{"formula": "Ti₂NiPtCu₂Al₂", "sg": "P-4m2", "xc": "r2SCAN meta-GGA", "V_zz(Ti) [×10²¹ V/m²]": -0.95, "EFG asymmetry parameter η at the Ti site": 0.65, "absolute value of the nuclear quadrupole coupling constant of titanium [MHz]": 5.68, "highest ν_NQR(Ti) [MHz]": 1.16, "V_zz(Ni) [×10²¹ V/m²]": 0.47, "EFG asymmetry parameter η at the Ni site": 0.00}
{"formula": "Sc8Ru2Au", "sg": "Imm2", "xc": "r2SCAN meta-GGA", "distance between the nearest scandium and ruthenium atoms [angstrom]": 2.57, "distance between the nearest scandium and gold atoms [angstrom]": 2.68}